bismuth selenide Bi20Se3 [R-3m]; r2SCAN+D4; compression modulus 33 GPa
Ca4LaCu4O8Cl2 [I4/mmm]; r2SCAN+rVV10; compression modulus 104 GPa